We ran PBEsol on Nb2CuC (P63/mmc) and found that its DOS near E_F (about ±0.4 eV) is 0.669 states/eV per atom.
We ran r²SCAN+D3(BJ) on chlorine at the sulfur position (site 2 of 2) in Hf5S4Se6 (P-1) (1 out of 8) and found that its substitution energy is 0.1 eV.
When arsenic at the antimony position in SrCdSbBr (R-3m) (1 out of 8) is calculated with r²SCAN+D3(BJ), the calculated HOMO-LUMO gap is 0.702 eV.
We ran PBEsol on the BaCa2Mg (110) surface (P4/mmm) (5.5 Å thick layer) and found that its work function Φ is 2.6 eV.
We ran PET-OMAD-S (machine-learned potential) on neutral antisite aluminum on the niobium sublattice (site 2 of 5) in Nb12Al3Sn (Pmmm) (32-atom simulation cell, with respect to the elemental phases) and found that its formation enthalpy is -0.1 eV.
When scandium at the strontium position (site 1 of 2) in pseudowollastonite-type strontium metasilicate (1 out of 6) is calculated with HSE06 (remark: doubtful: it includes the strain energy of another functional's geometry), the substitution energy is 2.0 eV.
We ran HSE06 on the (10-10) surface of Nb4V2Mo3 (P-3m1) (7.8 Å film) and found that its work function Φ is 3.8 eV.
We ran GW (G0W0@r²SCAN) on the (001) face of barium metatitanate (BaTiO3) (P2_1/m) (6.3 Å thick layer) (remark: doubtful) and found that its calculated energy band gap is 6.3 eV. In experiments on bulk BaTiO3 (perovskite, P4mm), the band gap is 3.3 eV (approximate).
When neutral antisite nickel on the iron sublattice (next to 4 Co, 4 Ni and 4 Pt) in Fe2CoPt2Ni3 (P4mm) (32-atom simulation cell) is calculated with r2SCAN, the DOS near E_F (about ±0.4 eV) is 0.718 states/eV per atom, the spin polarization around the Fermi energy is -55.88 %, the net μ_spin per cell is 41.78 Bohr magnetons and the largest atomic spin magnetic moment is 3.304 Bohr magnetons.
We ran HSE06 on CrZrCN (R3m) (remark: not the ground state) and found that its largest atomic spin magnetic moment is 2.680 Bohr magnetons.
We ran HSE06 on the Zn2SiF8 (001) surface (C2/m) (8.5 Å thick layer) and found that its calculated energy band gap is 7.1 eV.
We ran HSEsol on the (10-10) surface of In5Sn (R32) (4.9 Å film) (remark: doubtful) and found that its DOS near E_F (about ±0.2 eV) is 0.336 states/eV per atom.
We ran r²SCAN+D3(BJ)-ATM on Ti substituting for V in V2OF4 (P-1) (1 in 8) and found that its net μ_spin per cell is 15 Bohr magnetons and its largest atomic spin magnetic moment is 2.220 Bohr magnetons.
We ran r²SCAN+SOC on chlorine at the nitrogen position (site 1 of 2) in Ti4AuN3 (P6_3/mmc) (Cl doping level: 4.17%) and found that its DOS near E_F (about ±0.4 eV) is 0.449 states/eV per atom.
We ran PBEsol on the (100) face of nickel(II) antimonate (NiSb2O6) (P4_2/mnm) (7.0 Å thick layer) and found that its ionization energy is 6.7 eV.
We ran r2SCAN on the Ta3WRu2 (101) surface (P4/mmm) (9.0 Å thick layer) and found that its E_surf is 3.3 J m⁻².